First-principles data

crystal; system; functional; remark; Hf 4f7/2 chemical shift referenced to the substrate's own Hf 4f7/2 line [eV]; initial-state part of BE(Hf 4f7/2) − BE(substrate Hf 4f7/2) [eV]; final-state contribution to the Hf 4f7/2 core-level shift relative to the substrate peak [eV]
amorphous HfO2 surface at a coverage of 6.7 OH per nm²; "surface Hf atom (bonded to 6 O, and to O of the adsorbate; 3.2 Å below the adsorbate-free surface's top heavy atom) beside intact adsorbed SiMe3(OMe), at a coverage of 0.84/nm²"; r2SCAN ΔSCF on r2SCAN+rVV10 geometries; "its lab check passed, but had no case like this; one small patch, and a learned potential made the glass; less sure for a transition metal in a compound"; 0.29; 0.21; 0.08